Formula  Space group  System  Method  Remark  Result
gaseous GaMe3(AsH3)  -  name: (arsine)trimethylgallium  r²SCAN-D4//ωB97X-D3(BJ)  not checked against measurements; the ion is at best metastable  vertical detachment energy of the anion 1.54 eV
the reaction Mo((CH3)3CN)2(N(CH3)2)2* → Mo((CH3)3CN)(N(CH3)2)2* + (CH3)3CN* on Si-terminated hexagonal MoSi2(10-11)  -  -  rev-vdW-DF2  the saddle has no imaginary mode on a rigid slab  Mo–N distance in the transition state, breaking bond 2.72 Å; total net Bader charge of the adsorbed species in the TS geometry -2.24 e; E_ZPE(TS) − E_ZPE(IS) -0.08 eV
gas-phase reaction AlF2Cl → AlFCl + F  -  -  a collision-limit estimate on r²SCAN-D4//PBE0-D3(BJ)  not checked against measurements  maximum possible log10 k∞ at 200 °C, k∞ in s⁻¹ -51.9; maximum possible log10 k∞ at 300 °C, k∞ in s⁻¹ -39.8; maximum possible log10 k∞ at 400 °C, k∞ in s⁻¹ -31.3
the gas-phase protolysis MoO2Br2 + CH3OH → MoO2(CH3O)Br + HBr  -  -  r²SCAN-D4//ωB97X-D3(BJ)  the same calculation in ωB97M-V missed its lab check on transition metals' reaction enthalpies  ΔH_rxn at 298 K 5.5 kJ/mol
bare ruthenium(0001)  -  reaction [C2H5O]* + Hf(NMe2)4 → NMe2* + [C2H5O]Hf(NMe2)3 (Hf(NMe2)4 = tetrakis(dimethylamido)hafnium) at a full inhibitor layer of ethanol (bound by EtOH → C2H5O* + ½ H2; 5.7 per nm²), A = 1.57 nm² per cell  rev-vdW-DF2//r²SCAN+rVV10  not checked against measurements; from a constrained structure, not a true saddle; the top may be a constrained point on the way into the layer  transition-state energy relative to the separated reactants 1.43 eV
aqueous cleavage of the Zn-O bond of Zn(OH)(H2O)2-OSn(OH)3 (a cluster model of an oxide of In, Ga, Zn or Sn, such as IGZO or ITO) by F⁻  -  pathway with the entering group first bound to the metal, at 1 M etchant with 3 more explicit waters  LC-ωPBE-D3(BJ)/SMD//B3LYP-D4  this method missed its lab check; the change with temperature is unreliable; the metal has fewer neighbors than in many solids, so may react far more easily than its film; the metal may hold too few waters; ωB97M-V's barriers on metals are below measured ones; forms with a further bridge, which can be much lower, were left out  per-bond log10 TST rate (rate in s⁻¹) for 1 M etchant at T = 80 °C 7.1
aqueous [Bi(C2H8NO)(OH)(H2O)5]³⁺ ion  -  distorted pentagonal bipyramidal, singlet, ligand bound by 1 alcohol OH, protonated at amine N and coordinated alcohol O; ligand, in any protonation state: ethanolamine  ωB97M-V/SMD//B3LYP-D4 with no outer waters  -  IAO-derived charge on the bismuth atom 1.81 e; intrinsic atomic orbital charge on the ethanolamine ligand 1.02 e; average H2O ligand charge (IAO) 0.13 e; IAO partial charge of the OH ligand -0.48 e; IAO charge on the most positive H 0.434 e
wurtzite AlN co-doped with Mg (16.7% of cation sites) and Zr (16.7% of cation sites)  -  (0001) film, equibiaxial strain -1%, one SQS realization, cell contents Al32Mg8Zr8N48  DFT (PBEsol)  the same calculation in r2SCAN+rVV10 missed its lab check  electronic dielectric constant in the basal plane 5.39; extraordinary component of the high-frequency dielectric tensor, E ∥ c 5.65
InGaZnO4  P2/m  interstitial Be, with its cations ordered, in the lowest form on its migration path  DFT (r2SCAN)  a rival form or path lies close; not checked against measurements  V_rel (q = +2, EF = VBM) 10.9 Å^3; relaxation volume at charge +2, Fermi level at the bottom of the conduction band 17.2 Å^3
Si0.5Ge0.5(100)-(2×1), with one F on each dimer atom  -  etch step (*Ge)2(*GeF)SiF + HF(g) → (*Ge)(*GeF)SiF2 + *GeH (HF breaking the Si-Ge back bond), at the Si that starts bonded to F at 1.59, Ge at 2.38, Ge at 2.38 and Ge at 2.46 Å, whose 2.38 Å bond breaks, 1.22 nm² cell  r²SCAN+rVV10  one random arrangement of the alloy  Si-F distance at the transition state (a bond that the reaction forms) 1.84 Å; Ge-H distance at the transition state (a bond that the reaction forms) 2.01 Å; scissile F–H bond length in the transition structure 1.05 Å; scissile Si–Ge bond length in the transition structure 2.88 Å; transition-state imaginary frequency ν‡ (lower limit) 410 cm^-1
alpha-cristobalite SiO2 (101) surface, single silanol coverage 4.9 /nm²  -  reaction O-SiMe3* + AlCl3 → O-AlCl2* + SiMe3Cl (inhibitor's displacement; following O-H* + SiMe3(NMe2) → O-SiMe3* + HNMe2; the grafted Si is bonded to one O of the surface), A = 1.63 nm² per surface cell  r²SCAN+rVV10  not checked against measurements  pre-reaction adsorption energy, negative when bound -1.66 eV; reaction energy for the lowest-energy site found, between separated reactants and separated products -0.97 eV
Si(100)-(2×1), with one OH and one H on each dimer, and every OH on the same side of the row  -  reaction O-H* + O-AlCl2* → (O)2AlCl* + HCl (later ligand exchange; following O-H* + AlCl3 → O-AlCl2* + HCl; the grafted Al is bonded to one O and one OH of the surface), 1.18 nm² cell  r²SCAN+rVV10  -  d(H–Cl) at the TS (bond formed) 1.33 Å; TS bond length of the O–H bond that is cleaved 1.81 Å; TS bond length of the Al–Cl bond that is cleaved 2.45 Å; lower bound on the magnitude of the imaginary frequency at the transition state 172 cm^-1
LaNiSb  P63/mmc  DFT-r2SCAN optimised crystal structure  hybrid DFT (HSE06)  -  specific Sharvin conductance, (0001) plane 0.0874 ×10¹⁵ S/m²; specific Sharvin conductance, (10-10) plane 0.167 ×10¹⁵ S/m²; specific Sharvin conductance, (11-20) plane 0.166 ×10¹⁵ S/m²; specific Sharvin conductance, (10-11) plane 0.159 ×10¹⁵ S/m²
wet-etch step in which liquid water breaks the Si-C bond of Si(CH2SiH3)2F-CH2SiH3 (cluster model for SiC or SiCO)  -  microsolvated by 3 additional waters, in pure water, associative channel  ωB97M-V/SMD//B3LYP-D4  this method missed its lab check  Gibbs free energy barrier at 25 °C (largest rise from the reactants or any preceding minimum) 181.5 kJ/mol; log10 of the per-bond transition state theory rate in s⁻¹ at 25 °C in pure H2O -19.0
vapor-phase conversion of HfF4 and SiH2Cl2 into HfHF3 and SiHCl2F by exchange of ligands  -  -  r²SCAN-D4//ωB97X-D3(BJ)  not checked against measurements  enthalpy change at 298 K from the separated reactants to the singlet activated complex of step 1 of 2 59.7 kJ/mol
La3HfSb5  P63/mcm  r2SCAN structure  r²SCAN + Boltzmann transport with a constant mean free path  this method missed its lab check; without dispersion, so weakly bound layers or chains may lie too far apart; may not be converged; so anisotropic that a polycrystal's value can lie far from the mean  apparent carrier concentration from the magnitude of the mean Hall coefficient at 295 K 0.594 ×10²² cm⁻³; Hall-effect mobility at 295 K per nm of carrier mean free path 2.63 cm2/V·s
thermal ALD of Mo on Mo(321) from Mo(CO)6, then O2  -  doses: 10 Pa for 2 s then 100 Pa for 10 s, with 5 s purges  a mean-field microkinetic model on rev-vdW-DF2 (worse than guessing on published processes)  this model missed its lab check; every site acts as a step edge in the model; the model has no sink for the precursor's carbon, so any that stays limits growth; saturation is unsure, as dense layers rebuild the surface; self-limited growth, with solid MoO2 favoured  net number of Mo atoms deposited per unit area per cycle at 100 °C 2.7 atoms/nm²
the 180° domain wall on (010) in polar orthorhombic (Pca21) Hf0.5Zr0.5O2  -  with the tetragonal pattern kept and the polar layers in register, cations ordered in planes that alternate along b  r²SCAN+rVV10  -  d_mean(Hf) inside a domain 2.144 Å; d_mean(Zr) inside a domain 2.160 Å; average hafnium bond length at the domain wall 2.158 Å; average zirconium bond length at the domain wall 2.182 Å; mean Zr bond length at the transition state for domain-wall motion 2.178 Å; mean Hf bond length at the transition state for domain-wall motion 2.178 Å
CH2C(NH)NH2* → CH2C(N)NH2* + H* on Ni/Si-terminated NiSi(111)  -  -  RPBE//rev-vdW-DF2  -  forward activation barrier from the adsorbed reactant 1.15 eV
bare, unpassivated (0001) surface of the α polymorph of Al2O3  -  surface Al atom (bonded to 3 O, and to F of the adsorbate; 0.7 Å above the adsorbate-free surface's top heavy atom; one of 2 alike) beside reacted MoF6 (split into F4Mo (on Al and O) and 2 × F (on Al)), adsorption density 0.73 nm⁻²  PBEsol ΔSCF on r²SCAN+rVV10 geometries  its lab check passed, but had no case like this; its calibration, in a metal, may not carry over; other products may be lower  Al 2p3/2 XPS binding energy referred to the vacuum level of the surface before adsorption and calibrated to a single measured peak 78.72 eV
sinoite (disilicon dinitride oxide)  -  interstitial hydrogen atom paired with a vacant oxygen site, charge-state-specific ground-state geometry  DD-r²SCAN  not checked against measurements  V_rel (q = -2, EF = VBM) 1.4 Å^3; relaxation volume at charge -2, Fermi level at the bottom of the conduction band -18.9 Å^3
anatase phase of TiO2  -  (101) film biaxially strained by -2%, C2/m structure, indexed on the parent anatase cell, single domain, clamped at constant strain, 0 K  DFT (PBEsol)  the same calculation in r2SCAN+rVV10 missed its lab check  through-thickness large-signal dielectric constant κ for a ±1 MV/cm field swing 69.0; out-of-plane polarization change ΔP⊥ under an applied field of 1 MV/cm 6.03 μC cm⁻²; energy-storage density W at 1 MV/cm normal to the film 2.97 J/cm³
Ga-Zn-O in the amorphous phase (Ga:Zn at. ratio 1:5)  -  O atom (neighbours Ga at 1.82 Å (which has 4 O), Ga at 1.92 Å (4 O), Zn at 2.08 Å (4 O), Zn at 2.30 Å (3 O); 2.85 Å from the defect) at interstitial H (charge -1; as H on metal; nearest metals Zn at 1.6 Å, Zn at 2.7 Å, Zn at 2.8 Å, Zn at 3.0 Å and Zn at 3.2 Å)  DFT (r2SCAN)  such values missed their lab check; a learned potential made the glass; usually not the lowest form at this charge; includes a lasting rearrangement of the glass  ¹⁷O NMR quadrupolar coupling parameter C_Q 1.54 MHz; η (EFG) 0.37
Σ67 (337)[1-10] symmetric tilt grain boundary in rock-salt TaC  -  -  DFT (r2SCAN)  -  largest interstitial void radius, measured to the nearest nucleus 2.20 Å